r²SCAN run on YScCO in R-3m finished: elastic constant C13 = 93.74 GPa, elastic constant C33 = 248.3 GPa, elastic constant C44 = 65.14 GPa, Poisson's ratio (Hill average) = 0.276, longitudinal speed of sound in a polycrystal = 7.437 km/s, transverse speed of sound in a polycrystal = 4.136 km/s
GGA-PBEsol run on Mg₄S₂SeTe in No. 156 finished: elastic constant C13 = 36.26 GPa, elastic constant C33 = 65.49 GPa, elastic constant C44 = 12.97 GPa, Poisson's ratio (Hill average) = 0.363, longitudinal speed of sound in a polycrystal = 4.763 km/s, transverse speed of sound in a polycrystal = 2.206 km/s
GGA-PBEsol run on WRhNi₂ in No. 139 finished: elastic constant C13 = 219.8 GPa, elastic constant C33 = 376.0 GPa, elastic constant C44 = 164.8 GPa, Poisson's ratio (Hill average) = 0.319, longitudinal speed of sound in a polycrystal = 5.713 km/s, transverse speed of sound in a polycrystal = 2.947 km/s
r²SCAN run on RbIrS2 in P63/mmc finished: elastic constant C13 = 42.63 GPa, elastic constant C33 = 97.25 GPa, elastic constant C44 = 36.02 GPa, Poisson's ratio (Hill average) = 0.265, longitudinal speed of sound in a polycrystal = 4.465 km/s, transverse speed of sound in a polycrystal = 2.524 km/s
HSE run on WAlGe in No. 107 finished: elastic constant C13 = 105.0 GPa, elastic constant C33 = 351.4 GPa, elastic constant C44 = 183.3 GPa, Poisson's ratio (Hill average) = 0.232
GGA-PBEsol run on SrPdH₆ in No. 166 finished: elastic constant C13 = 22.50 GPa, elastic constant C33 = 62.73 GPa, elastic constant C44 = 25.12 GPa, median energy of the optical transitions = 4.393 eV, Poisson's ratio (Hill average) = 0.227, longitudinal speed of sound in a polycrystal = 4.131 km/s
HSE run on Nb₂GaC (niobium gallium carbide) in No. 166 finished: elastic constant C13 = 112.2 GPa, elastic constant C33 = 275.8 GPa, elastic constant C44 = 49.40 GPa, Poisson's ratio (Hill average) = 0.308, longitudinal speed of sound in a polycrystal = 6.025 km/s, transverse speed of sound in a polycrystal = 3.175 km/s
GGA-PBEsol run on Ca₃GeO₅ in No. 140 finished: elastic constant C13 = 69.84 GPa, elastic constant C33 = 179.2 GPa, elastic constant C44 = 62.09 GPa, Poisson's ratio (Hill average) = 0.253, longitudinal speed of sound in a polycrystal = 6.529 km/s, transverse speed of sound in a polycrystal = 3.753 km/s
r²SCAN run on Fe₂PtNiN in No. 123 finished: elastic constant C13 = 156.2 GPa, elastic constant C33 = 386.6 GPa, elastic constant C44 = 90.43 GPa, largest spin moment on one atom = 2.887 μB, orbital moment of the most magnetic element = 0.049 μB, Poisson's ratio (Hill average) = 0.358
r²SCAN run on Ag₃TaS₃Te in No. 160 finished: elastic constant C13 = 17.92 GPa, elastic constant C33 = 26.96 GPa, elastic constant C44 = 15.31 GPa, Poisson's ratio (Hill average) = 0.290, longitudinal speed of sound in a polycrystal = 2.708 km/s, transverse speed of sound in a polycrystal = 1.472 km/s
GGA-PBEsol run on Ni9ZnSb2 in P4/mmm finished: elastic constant C13 = 159.7 GPa, elastic constant C33 = 262.3 GPa, elastic constant C44 = 110.6 GPa, largest spin moment on one atom = 0.175 μB, Poisson's ratio (Hill average) = 0.309, longitudinal speed of sound in a polycrystal = 5.651 km/s
r²SCAN run on ScInGaAlS₆ in No. 146 finished: elastic constant C13 = 39.09 GPa, elastic constant C33 = 119.1 GPa, elastic constant C44 = 24.78 GPa, Poisson's ratio (Hill average) = 0.308, longitudinal speed of sound in a polycrystal = 5.538 km/s, transverse speed of sound in a polycrystal = 2.914 km/s
BEEF-vdW run on GaBN2 in P-6m2 (remark: doubtful: it relaxed to a cell whose proportions differ from the given one's by over 8%) finished: elastic constant C13 = -0.04 GPa, elastic constant C33 = 12.02 GPa, elastic constant C44 = 0.31 GPa, Poisson's ratio (Hill average) = 0.404
GGA-PBEsol run on Rb2AgCuTe2 in P-6m2 finished: elastic constant C13 = 11.21 GPa, elastic constant C33 = 32.22 GPa, elastic constant C44 = 12.62 GPa, Poisson's ratio (Hill average) = 0.259, longitudinal speed of sound in a polycrystal = 3.159 km/s, transverse speed of sound in a polycrystal = 1.802 km/s
r²SCAN run on EuNi₂Ga in No. 194 finished: elastic constant C13 = 27.06 GPa, elastic constant C33 = 98.08 GPa, elastic constant C44 = 17.95 GPa, largest spin moment on one atom = 6.774 μB, Poisson's ratio (Hill average) = 0.299, longitudinal speed of sound in a polycrystal = 3.907 km/s
N12 run on HfTiNbPb in No. 99 finished: elastic constant C13 = 88.90 GPa, elastic constant C33 = 162.5 GPa, elastic constant C44 = 61.43 GPa, Poisson's ratio (Hill average) = 0.322, longitudinal speed of sound in a polycrystal = 4.080 km/s, transverse speed of sound in a polycrystal = 2.092 km/s
GGA-PBEsol run on MgZn₃Te₄ in No. 115 finished: elastic constant C13 = 37.86 GPa, elastic constant C33 = 65.27 GPa, elastic constant C44 = 24.56 GPa, Poisson's ratio (Hill average) = 0.317, longitudinal speed of sound in a polycrystal = 3.735 km/s, transverse speed of sound in a polycrystal = 1.935 km/s
HSE run on TaCoSi in No. 166 finished: elastic constant C13 = 130.8 GPa, elastic constant C33 = 363.9 GPa, elastic constant C44 = 115.5 GPa, Poisson's ratio (Hill average) = 0.272, longitudinal speed of sound in a polycrystal = 5.890 km/s, transverse speed of sound in a polycrystal = 3.296 km/s
N12 run on KInCl3 in R-3 finished: elastic constant C13 = 11.23 GPa, elastic constant C33 = 20.99 GPa, elastic constant C44 = 5.54 GPa, Poisson's ratio (Hill average) = 0.368, longitudinal speed of sound in a polycrystal = 2.853 km/s, transverse speed of sound in a polycrystal = 1.305 km/s
r²SCAN run on Cd₅OTe₄ in No. 119 finished: elastic constant C13 = 40.02 GPa, elastic constant C33 = 54.23 GPa, elastic constant C44 = 13.28 GPa, Poisson's ratio (Hill average) = 0.375, longitudinal speed of sound in a polycrystal = 3.316 km/s, transverse speed of sound in a polycrystal = 1.484 km/s
r²SCAN run on SrIn2S4 in I422 finished: elastic constant C13 = 15.80 GPa, elastic constant C33 = 112.9 GPa, elastic constant C44 = 15.78 GPa, Poisson's ratio (Hill average) = 0.264, longitudinal speed of sound in a polycrystal = 3.877 km/s, transverse speed of sound in a polycrystal = 2.196 km/s
GGA-PBEsol run on LiAlSe₂ (lithium aluminum diselenide) in No. 122 finished: elastic constant C13 = 35.13 GPa, elastic constant C33 = 51.72 GPa, elastic constant C44 = 26.52 GPa, Poisson's ratio (Hill average) = 0.313, longitudinal speed of sound in a polycrystal = 4.227 km/s, transverse speed of sound in a polycrystal = 2.207 km/s
GGA-PBEsol run on LaCr₂SiGeC in No. 99 finished: elastic constant C13 = 70.63 GPa, elastic constant C33 = 261.8 GPa, elastic constant C44 = 119.7 GPa, largest spin moment on one atom = 0.347 μB, Poisson's ratio (Hill average) = 0.194, longitudinal speed of sound in a polycrystal = 6.782 km/s
BLYP run on Ca₂MgS₃ in No. 164 finished: elastic constant C13 = 31.89 GPa, elastic constant C33 = 110.9 GPa, elastic constant C44 = 37.13 GPa, Poisson's ratio (Hill average) = 0.243, longitudinal speed of sound in a polycrystal = 6.492 km/s, transverse speed of sound in a polycrystal = 3.784 km/s
r²SCAN run on Sr₄BaS₅ in No. 139 finished: elastic constant C13 = 18.58 GPa, elastic constant C33 = 113.5 GPa, elastic constant C44 = 25.07 GPa, Poisson's ratio (Hill average) = 0.235, longitudinal speed of sound in a polycrystal = 5.005 km/s, transverse speed of sound in a polycrystal = 2.947 km/s
GGA-PBEsol run on Mg₂TiCd in No. 123 finished: elastic constant C13 = 54.75 GPa, elastic constant C33 = 98.35 GPa, elastic constant C44 = 59.89 GPa, Poisson's ratio (Hill average) = 0.335
GGA-PBEsol run on ScBi₂O₄Cl in No. 123 finished: elastic constant C13 = 34.24 GPa, elastic constant C33 = 95.09 GPa, elastic constant C44 = 25.38 GPa, Poisson's ratio (Hill average) = 0.277, longitudinal speed of sound in a polycrystal = 4.302 km/s, transverse speed of sound in a polycrystal = 2.388 km/s
r²SCAN run on NbMn8Ni3 in P3m1 (remark: doubtful) finished: elastic constant C13 = 49.17 GPa, elastic constant C33 = 229.8 GPa, elastic constant C44 = 44.85 GPa, largest spin moment on one atom = 3.048 μB, Poisson's ratio (Hill average) = 0.197, longitudinal speed of sound in a polycrystal = 3.574 km/s
GGA-PBEsol run on ZnAl₄As₄S in No. 160 finished: elastic constant C13 = 38.45 GPa, elastic constant C33 = 139.4 GPa, elastic constant C44 = 33.64 GPa, Poisson's ratio (Hill average) = 0.274, longitudinal speed of sound in a polycrystal = 5.694 km/s, transverse speed of sound in a polycrystal = 3.179 km/s
r²SCAN run on Ta₂Co₉Ni in No. 123 finished: elastic constant C13 = 176.9 GPa, elastic constant C33 = 291.2 GPa, elastic constant C44 = 153.1 GPa, largest spin moment on one atom = 1.817 μB, Poisson's ratio (Hill average) = 0.298, longitudinal speed of sound in a polycrystal = 5.659 km/s
GGA-PBEsol run on Zr₂CoPtCu₂In₂ in No. 115 finished: elastic constant C13 = 141.0 GPa, elastic constant C33 = 186.6 GPa, elastic constant C44 = 71.14 GPa, largest spin moment on one atom = 0.242 μB, Poisson's ratio (Hill average) = 0.363, longitudinal speed of sound in a polycrystal = 4.606 km/s
GGA-PBEsol run on CrV₂CN₂ in No. 139 (remark: not the ground state) finished: elastic constant C13 = 138.0 GPa, elastic constant C33 = 470.0 GPa, elastic constant C44 = 131.9 GPa, largest spin moment on one atom = 1.123 μB, Poisson's ratio (Hill average) = 0.261, longitudinal speed of sound in a polycrystal = 8.786 km/s